r2SCAN+U, quasi-harmonic to first order gives MnO4Ti (Cmmm, orthorhombic) an orientation-averaged CLTE at 300 K calculated with r²SCAN+U of 5.8 10⁻⁶/K, an average linear CTE (300–1000 K, r2SCAN+U) of 7.4 10⁻⁶/K, a mean Grüneisen coefficient at 300 K using Hubbard-corrected r2SCAN of 1.32 and a thermal pressure coefficient (∂P/∂T)_V at 300 K (r2SCAN+U) of 3.98 MPa/K.
strained cells' stresses (r2SCAN+rVV10) predicts that MgSb (Pbca, orthorhombic) (temperature: 300, bands: hse06, carriers: electrons, doping: 19) has a longitudinal modulus M passed to AMSET of 69 GPa.
DFT-r2SCAN gives Sc2NbRu3 (Cmmm) an average interband ε_2 from 800 to 2500 nm of 16.2, a mean absorption cross section per unit volume of a small sphere in water at wavelengths from 700 to 1350 nm of 4.6 μm² per μm³ and a mean absorption cross section per unit volume of a small sphere in water at wavelengths from 400 to 700 nm of 9.4 μm² per μm³.
r2SCAN+U gives O12SiW4 (C2/c, monoclinic) a formation energy from the elements of -2.2 eV atom⁻¹.